Relaxed structures from a DFT study of Cd on In's site at the P core of the 90° Shockley partial in InP (F-43m)

They can include metastable forms and reference structures, such as a clean host or a free molecule. Learned potentials proposed many of the starting structures, and made any amorphous part.

The defect in the dipole's cell (CdIn287P288, charge -1), relaxed in r2SCAN:
576
Lattice="20.4103 -20.5032 0.021 22.9027 20.5032 -0.0398 0 0 16.707" pbc="T T T"
P 11.418 -10.661 0.018
P 21.137 -7.262 0.002
P 28.306 -7.265 0.004
In 8.95 -6.365 0.014
In 23.547 -6.398 0.001
In 30.706 -6.421 0.028
P 30.791 -3.863 0.021
P 37.687 -3.931 0
P 8.849 -3.81 0.012
P 23.691 -3.838 -0.004
In 3.961 -2.977 0.004
In 18.93 -2.985 -0.003
In 26.1 -2.958 -0.005
P 19.364 -0.452 -0.008
In 1.104 0.428 0
In 8.184 0.406 0.033
P 36.878 2.944 -0.005
P 22.077 2.99 -0.01
In 17.38 3.9 -0.004
In 24.498 3.862 -0.009
P 17.444 6.444 0.006
P 24.604 6.419 -0.005
P 31.885 6.367 0.03
In 19.835 7.282 -0.003
In 27.028 7.262 0.001
In 34.306 7.257 -0.009
P 12.648 9.79 -0.011
P 19.842 9.832 0.005
P 27.055 9.826 -0.007
In 15.039 10.633 0.036
In 22.237 10.694 -0.009
In 29.474 10.686 0.006
P 29.439 13.249 -0.017
P 22.181 13.251 -0.015
In 17.386 14.027 -0.004
In 24.586 14.105 -0.022
In 19.63 17.496 -0.033
P 3.53 -0.44 0.064
In 31.896 3.781 0.135
P 15 13.18 0.096
In 14.546 0.594 0.196
In 33.19 -3.036 0.297
P 33.919 -0.589 0.917
In 12.056 0.595 1.462
P 36.011 -0.638 1.71
P 12.752 -3.716 1.926
In 12.672 -6.295 2.028
P 30.083 -0.528 2.016
In 25.393 0.44 1.996
In 40.837 0.447 2.039
P 11.426 3.039 2.012
In 6.755 3.896 2.03
In 13.789 3.941 2.047
In 9.066 7.282 2.029
In 23.219 17.512 2.047
P 22.835 20.058 2.043
P 17.621 -17.505 2.085
In 20.03 -16.649 2.091
P 19.912 -14.094 2.09
P 27.083 -14.06 2.065
In 15.034 -13.254 2.094
In 22.318 -13.242 2.089
P 15.041 -10.675 2.091
P 22.284 -10.686 2.087
P 29.449 -10.681 2.078
In 31.859 -9.895 2.091
In 10.215 -9.76 2.113
In 17.466 -9.819 2.093
In 24.684 -9.824 2.088
P 31.842 -7.359 2.098
P 17.519 -7.253 2.098
P 24.717 -7.271 2.087
P 10.231 -7.173 2.1
In 19.945 -6.402 2.092
In 27.117 -6.427 2.087
P 27.216 -3.876 2.077
P 5.22 -3.815 2.104
P 20.098 -3.842 2.097
In 36.498 -3.142 2.102
In 22.524 -2.967 2.081
In 29.604 -3.021 2.093
In 7.644 -2.913 2.139
In 15.28 -2.927 2.058
P 15.907 -0.44 2.117
P 22.946 -0.427 2.06
In 4.781 0.431 2.129
In 18.281 0.425 2.108
P 4.391 2.978 2.068
P 18.511 2.982 2.083
P 25.719 2.99 2.064
In 35.517 3.743 2.076
In 28.183 3.815 2.074
In 20.905 3.853 2.084
P 35.521 6.341 2.064
P 21.009 6.41 2.087
P 28.25 6.389 2.081
P 13.842 6.475 2.082
In 30.686 7.238 2.129
In 16.247 7.264 2.094
In 23.41 7.278 2.085
P 16.245 9.808 2.117
P 23.438 9.839 2.082
P 30.707 9.824 2.093
In 18.635 10.664 2.094
In 25.849 10.697 2.081
P 18.582 13.215 2.095
P 25.811 13.259 2.07
In 20.966 14.088 2.075
In 28.227 14.128 2.075
P 20.833 16.644 2.056
In 34.216 -6.513 2.229
P 33.071 2.888 2.228
P 7.235 -0.375 2.251
P 34.144 -3.981 2.428
Cd 32.369 0.435 2.716
P 12.32 -0.418 3.853
In 28.853 0.408 4.013
In 37.044 0.423 3.959
P 13.86 -7.179 4.15
In 11.644 -2.883 4.087
P 26.449 -0.44 4.134
P 39.544 -0.433 4.051
In 1.129 0.433 4.147
P 14.925 2.973 4.12
P 36.843 2.974 4.136
P 7.876 3.105 4.14
In 39.276 3.835 4.125
In 10.267 3.939 4.111
P 10.257 6.48 4.119
P 24.434 16.649 4.139
In 19.628 17.534 4.129
P 21.227 -17.518 4.177
In 23.627 -16.661 4.181
P 16.276 -14.104 4.176
P 23.506 -14.107 4.177
In 25.901 -13.252 4.172
In 18.694 -13.248 4.177
P 11.421 -10.674 4.193
P 18.677 -10.687 4.176
P 25.854 -10.701 4.175
In 28.251 -9.872 4.171
In 13.834 -9.764 4.17
In 21.09 -9.832 4.176
P 21.139 -7.273 4.175
P 28.248 -7.333 4.177
In 30.659 -6.581 4.192
In 16.311 -6.363 4.182
In 23.544 -6.403 4.173
In 9.03 -6.235 4.192
P 30.626 -4.065 4.168
P 37.697 -3.903 4.203
P 16.431 -3.8 4.19
P 23.684 -3.848 4.169
P 9.065 -3.628 4.197
In 3.935 -2.989 4.182
In 18.899 -2.965 4.179
In 26.091 -2.983 4.161
P 3.534 -0.446 4.172
P 19.363 -0.434 4.236
In 14.717 0.4 4.193
In 21.795 0.436 4.179
P 29.375 2.938 4.18
P 22.093 2.987 4.166
In 17.315 3.83 4.163
In 24.515 3.853 4.154
P 17.41 6.389 4.181
P 24.621 6.418 4.165
P 31.882 6.352 4.242
In 19.805 7.249 4.173
In 34.308 7.239 4.157
In 12.654 7.289 4.169
In 27.043 7.276 4.165
P 12.641 9.827 4.176
P 19.828 9.805 4.177
P 27.082 9.848 4.164
In 15.049 10.618 4.212
In 22.223 10.677 4.17
In 29.504 10.733 4.172
P 22.172 13.235 4.162
P 29.508 13.316 4.157
In 17.388 14.047 4.189
In 24.574 14.093 4.155
In 31.882 3.758 4.292
P 15.022 13.156 4.263
In 8.359 0.587 4.38
In 32.898 -3.083 4.515
P 32.217 -0.626 5.175
In 10.844 0.588 5.65
P 30.137 -0.642 5.973
P 36.107 -0.497 6.128
In 40.807 0.432 6.136
In 29.57 -3.131 6.248
In 25.365 0.457 6.246
P 11.433 3.037 6.174
In 20.895 3.839 6.25
In 28.148 3.845 6.235
In 13.823 3.857 6.223
P 13.836 6.413 6.239
P 35.555 6.402 6.248
In 9.067 7.276 6.221
P 25.801 13.242 6.241
In 20.967 14.096 6.246
In 28.215 14.105 6.238
P 20.828 16.655 6.22
In 23.216 17.524 6.224
P 22.842 20.074 6.189
P 17.597 -17.517 6.256
In 20.014 -16.662 6.263
P 19.901 -14.104 6.268
P 27.082 -14.067 6.274
In 22.31 -13.252 6.267
In 15.067 -13.225 6.263
P 15.052 -10.656 6.254
P 22.276 -10.694 6.267
P 29.45 -10.682 6.262
In 31.853 -9.876 6.29
In 10.217 -9.765 6.279
In 17.478 -9.815 6.262
In 24.675 -9.831 6.26
P 17.529 -7.255 6.256
P 24.703 -7.279 6.265
P 31.843 -7.339 6.302
P 10.23 -7.177 6.277
In 27.106 -6.453 6.267
In 19.953 -6.404 6.262
In 12.67 -6.298 6.262
P 27.177 -3.903 6.266
P 5.199 -3.844 6.26
P 20.104 -3.849 6.256
P 12.741 -3.714 6.268
In 22.529 -2.976 6.259
In 36.494 -3.043 6.272
In 7.611 -2.92 6.262
In 15.248 -2.912 6.301
P 6.99 -0.433 6.313
P 22.954 -0.439 6.265
In 4.621 0.424 6.294
In 18.122 0.431 6.309
P 4.382 2.983 6.255
P 18.488 2.977 6.256
P 25.699 3.002 6.254
In 35.631 3.835 6.269
In 6.756 3.887 6.256
P 21.003 6.4 6.259
P 28.238 6.41 6.262
In 16.231 7.246 6.271
In 23.408 7.265 6.251
In 30.669 7.265 6.3
P 16.24 9.795 6.297
P 23.435 9.826 6.255
P 30.701 9.842 6.269
In 18.633 10.648 6.266
In 25.846 10.681 6.251
P 18.59 13.199 6.266
In 34.235 -6.528 6.37
P 15.66 -0.375 6.417
P 33.219 2.933 6.425
P 34.184 -3.991 6.486
In 33.814 0.442 6.835
P 10.573 -0.435 8.027
In 29.13 0.422 8.192
In 37.35 0.402 8.156
In 25.895 -13.202 8.346
P 25.873 -10.653 8.35
In 13.841 -9.801 8.349
In 28.278 -9.819 8.347
P 13.893 -7.23 8.326
In 16.333 -6.396 8.349
P 37.687 -3.929 8.349
P 16.484 -3.842 8.345
In 26.099 -2.959 8.348
In 11.268 -2.903 8.259
P 19.365 -0.452 8.346
P 39.74 -0.453 8.273
P 26.636 -0.433 8.269
In 1.104 0.427 8.349
In 21.77 0.44 8.331
P 36.876 2.937 8.341
P 7.933 2.982 8.321
P 22.077 2.989 8.344
P 29.393 2.969 8.313
P 15.004 3.106 8.335
In 10.294 3.893 8.274
In 17.38 3.9 8.349
In 24.497 3.862 8.339
In 39.287 3.851 8.319
P 10.255 6.44 8.301
P 24.603 6.419 8.347
In 12.657 7.248 8.327
In 34.306 7.248 8.34
In 19.835 7.282 8.349
P 12.648 9.789 8.341
P 27.054 9.825 8.346
In 22.237 10.693 8.343
P 29.438 13.249 8.337
P 22.181 13.251 8.336
In 17.387 14.028 8.349
In 24.585 14.105 8.33
P 24.452 16.661 8.311
In 19.632 17.494 8.318
P 21.217 -17.521 8.353
In 23.614 -16.658 8.359
P 16.278 -14.091 8.357
P 23.511 -14.099 8.355
In 18.698 -13.239 8.358
P 11.416 -10.668 8.373
P 18.674 -10.677 8.356
In 21.089 -9.824 8.355
P 21.136 -7.263 8.356
P 28.304 -7.266 8.357
In 8.949 -6.365 8.367
In 23.546 -6.399 8.355
In 30.705 -6.43 8.38
P 30.781 -3.867 8.368
P 8.849 -3.81 8.366
P 23.691 -3.838 8.353
In 3.96 -2.977 8.356
In 18.929 -2.986 8.351
P 3.53 -0.44 8.416
In 8.184 0.406 8.386
P 17.443 6.444 8.358
P 31.883 6.358 8.389
In 27.026 7.262 8.351
P 19.842 9.832 8.357
In 15.042 10.626 8.387
In 29.473 10.685 8.359
P 15.004 13.172 8.444
In 14.545 0.594 8.548
In 31.871 3.775 8.455
In 33.187 -3.086 8.641
P 33.939 -0.617 9.271
In 12.055 0.595 9.814
P 36.015 -0.631 10.097
P 12.751 -3.718 10.28
In 25.389 0.445 10.349
P 17.623 -17.506 10.437
In 20.033 -16.648 10.444
P 19.912 -14.093 10.443
P 27.083 -14.06 10.419
In 15.027 -13.269 10.448
In 22.319 -13.241 10.442
P 15.035 -10.687 10.444
P 22.286 -10.684 10.441
P 29.449 -10.681 10.431
In 31.86 -9.899 10.444
In 17.462 -9.825 10.447
In 24.686 -9.82 10.442
P 24.722 -7.265 10.441
In 19.943 -6.405 10.446
In 27.123 -6.42 10.441
In 12.671 -6.297 10.381
P 27.229 -3.862 10.433
In 22.523 -2.967 10.437
In 15.279 -2.928 10.411
P 30.051 -0.497 10.369
P 22.946 -0.427 10.415
In 40.845 0.448 10.384
P 4.391 2.978 10.421
P 11.427 3.039 10.365
P 18.51 2.983 10.437
P 25.713 2.993 10.418
In 35.54 3.716 10.429
In 28.172 3.819 10.427
In 6.755 3.896 10.383
In 13.789 3.941 10.4
In 20.904 3.853 10.437
P 35.506 6.317 10.418
P 21.008 6.411 10.44
P 28.246 6.39 10.435
P 13.842 6.474 10.436
In 9.066 7.281 10.383
In 16.247 7.262 10.448
In 23.409 7.279 10.438
P 23.437 9.839 10.435
P 30.705 9.821 10.447
In 18.635 10.662 10.447
In 25.848 10.696 10.434
P 18.583 13.214 10.447
P 25.81 13.259 10.423
In 20.968 14.086 10.428
In 28.226 14.129 10.427
P 20.834 16.642 10.407
In 23.221 17.511 10.399
P 22.84 20.058 10.394
In 10.214 -9.764 10.466
P 31.845 -7.362 10.451
P 17.516 -7.258 10.452
P 10.23 -7.176 10.454
P 5.219 -3.814 10.457
P 20.097 -3.844 10.452
In 36.513 -3.145 10.458
In 29.628 -3.038 10.454
In 7.643 -2.913 10.492
P 15.906 -0.441 10.47
In 4.781 0.431 10.48
In 18.279 0.426 10.461
In 30.68 7.236 10.483
P 16.246 9.807 10.471
In 34.225 -6.537 10.58
P 7.235 -0.375 10.604
P 33.031 2.883 10.601
P 34.163 -4.001 10.768
In 32.357 0.41 11.019
P 12.319 -0.418 12.206
In 37.088 0.427 12.34
In 11.643 -2.883 12.44
P 39.57 -0.436 12.404
In 28.838 0.424 12.408
P 21.228 -17.518 12.53
In 23.628 -16.66 12.534
P 16.276 -14.103 12.53
P 23.507 -14.105 12.531
In 25.902 -13.25 12.525
In 18.695 -13.247 12.53
P 11.42 -10.679 12.546
P 18.677 -10.686 12.529
P 25.855 -10.698 12.528
In 28.252 -9.87 12.524
In 13.832 -9.768 12.524
In 21.091 -9.831 12.529
P 21.141 -7.272 12.528
P 28.25 -7.329 12.531
P 13.859 -7.182 12.503
In 30.663 -6.589 12.546
In 16.31 -6.365 12.535
In 23.547 -6.401 12.527
In 9.029 -6.235 12.544
P 30.642 -4.067 12.529
P 16.429 -3.801 12.543
P 23.689 -3.846 12.523
P 9.063 -3.628 12.55
In 3.935 -2.989 12.535
In 18.897 -2.965 12.532
In 26.097 -2.984 12.521
P 3.537 -0.446 12.524
P 26.448 -0.438 12.488
In 1.133 0.434 12.499
In 14.716 0.4 12.546
In 21.79 0.437 12.532
P 29.362 2.947 12.541
P 14.925 2.972 12.473
P 22.092 2.989 12.52
P 36.85 2.971 12.498
P 7.876 3.105 12.493
In 17.314 3.831 12.517
In 39.286 3.838 12.479
In 10.267 3.939 12.464
In 24.512 3.856 12.511
P 17.41 6.39 12.536
P 24.619 6.42 12.519
P 10.258 6.48 12.473
In 19.805 7.249 12.527
In 34.309 7.234 12.516
In 12.655 7.288 12.523
In 27.041 7.277 12.521
P 12.642 9.826 12.53
P 19.828 9.805 12.531
P 27.081 9.849 12.517
In 22.223 10.677 12.524
In 29.502 10.735 12.525
P 22.172 13.235 12.516
P 29.507 13.317 12.509
In 17.392 14.044 12.543
In 24.574 14.093 12.509
P 24.435 16.649 12.492
In 19.635 17.527 12.485
P 37.703 -3.905 12.56
P 19.36 -0.434 12.589
P 31.88 6.35 12.594
In 15.051 10.615 12.568
P 15.025 13.152 12.622
In 8.359 0.587 12.733
In 31.859 3.766 12.693
In 32.929 -3.121 12.853
P 32.258 -0.632 13.494
In 10.844 0.588 14.004
P 30.18 -0.628 14.321
P 36.127 -0.5 14.476
In 40.822 0.435 14.494
P 11.432 3.037 14.528
P 22.852 20.074 14.542
P 17.601 -17.515 14.611
In 20.017 -16.661 14.617
P 19.903 -14.102 14.621
P 27.083 -14.066 14.627
In 22.312 -13.25 14.62
In 15.068 -13.224 14.62
P 15.052 -10.655 14.607
P 22.279 -10.691 14.62
P 29.45 -10.681 14.615
In 31.854 -9.876 14.644
In 10.217 -9.764 14.632
In 17.478 -9.814 14.616
In 24.678 -9.828 14.614
P 17.529 -7.254 14.609
P 24.709 -7.275 14.618
P 10.23 -7.176 14.629
In 19.953 -6.403 14.615
In 27.112 -6.446 14.623
In 12.67 -6.298 14.615
P 27.195 -3.894 14.621
P 5.199 -3.844 14.614
P 20.104 -3.848 14.608
P 12.74 -3.714 14.621
In 29.593 -3.123 14.609
In 22.528 -2.976 14.612
In 36.499 -3.044 14.63
In 7.611 -2.92 14.616
P 22.951 -0.438 14.616
In 4.621 0.425 14.649
In 25.359 0.459 14.605
P 4.381 2.983 14.609
P 18.487 2.977 14.61
P 25.697 3.004 14.61
In 20.894 3.84 14.604
In 28.144 3.845 14.613
In 35.633 3.837 14.632
In 6.756 3.887 14.609
In 13.823 3.857 14.576
P 13.836 6.413 14.594
P 21.003 6.401 14.613
P 28.237 6.41 14.617
P 35.556 6.403 14.606
In 16.231 7.246 14.626
In 9.067 7.276 14.574
In 23.408 7.265 14.607
P 23.434 9.827 14.609
P 30.7 9.845 14.619
In 18.634 10.647 14.62
In 25.846 10.681 14.605
P 18.591 13.197 14.621
P 25.801 13.242 14.595
In 20.969 14.095 14.601
In 28.215 14.106 14.592
P 20.831 16.653 14.578
In 23.218 17.523 14.578
P 31.845 -7.339 14.658
In 34.235 -6.523 14.726
In 15.247 -2.911 14.653
P 6.99 -0.432 14.667
In 18.12 0.432 14.662
In 30.667 7.269 14.659
P 16.24 9.795 14.655
P 15.659 -0.375 14.77
P 33.22 2.931 14.785
P 34.186 -3.985 14.851
In 33.848 0.448 15.212
P 10.573 -0.435 16.381
In 37.363 0.41 16.51
In 11.268 -2.903 16.612
P 39.75 -0.451 16.625
P 26.635 -0.433 16.614
In 29.139 0.415 16.599
In 10.294 3.893 16.628
P 21.217 -17.52 16.708
In 23.614 -16.658 16.713
P 16.282 -14.087 16.712
P 23.511 -14.098 16.709
In 18.7 -13.237 16.711
In 25.895 -13.201 16.699
P 18.676 -10.675 16.709
P 25.874 -10.653 16.703
In 13.843 -9.796 16.703
In 21.09 -9.822 16.708
In 28.279 -9.818 16.701
P 13.894 -7.226 16.679
In 16.335 -6.393 16.702
P 16.484 -3.84 16.698
In 21.769 0.441 16.685
P 7.933 2.982 16.675
P 29.41 2.967 16.671
P 15.004 3.106 16.689
In 39.285 3.854 16.674
P 10.255 6.441 16.655
In 12.657 7.249 16.681
P 24.452 16.662 16.667
